Calculated properties

Task: estimate the r²SCAN-L result for TaNbVN3 (space group P3m1, no. 156).
Answer: N(E) within ~0.2 eV of EF 0.087 states/eV per atom

Q: What does LDA (VWN) give for InBiS2 (space group R-3m, no. 166) (biaxial ε∥ = +1.6%, (0001) plane)?
A: The N(E) within ~0.2 eV of EF is 0.153 states/eV per atom and the Fermi-surface average of vF is 10.55 10⁵ m/s.